Compound	Method	Remark	Result
In0.125Ga0.875As/In0.5Al0.5P on GaAs(001)	HSE06 + spin-orbit coupling	-	conduction-band edge of In₀.₅Al₀.₅P above that of In₀.₁₂₅Ga₀.₈₇₅As 0.295 eV; valence-band edge of In₀.₁₂₅Ga₀.₈₇₅As above that of In₀.₅Al₀.₅P 0.815 eV; calculated E_g(In₀.₁₂₅Ga₀.₈₇₅As) 1.09 eV; calculated E_g(In₀.₅Al₀.₅P) 2.20 eV
P4/mmm TiAl(101) on F-43m BAs(110)	r2SCAN+rVV10	-	minimum interfacial distance 2.23 angstrom; interface dipole -0.391 eV
Fm-3m LiBr(100) on Fm-3m K2Se(111)	r2SCAN+rVV10 with HSE06 band edges	-	valence-band edge of LiBr above that of K₂Se -3.20 eV; conduction-band edge of LiBr above that of K₂Se -0.0301 eV
BaSi₆ in contact with SiGe(110)	r2SCAN with HSE06 band edges	-	n-type Schottky barrier height 0.599 eV; p-type Schottky barrier height 0.436 eV
Pt(001) deposited on rock salt-type LiF(110)	r2SCAN+rVV10	-	interfacial separation 2.45 angstrom
amorphous Nb2O5 on GaN	r2SCAN with hybrid band edges	a learned potential made the glass; this method failed a lab check: barrier for electrons	CBO (barrier for electrons) 0.726 eV
film of MoO₂(100) [P4₂/mnm] on Ca₃WO₆(101̄) [P2₁/c]	r2SCAN+rVV10	-	minimum interfacial distance 1.79 angstrom; interface dipole 2.35 eV
P63/mmc MoTe2(0001) on Pnma BaI2(001)	r2SCAN+rVV10	-	W_sep 0.250 J/m^2; minimum interfacial distance 3.70 angstrom; interface dipole -0.193 eV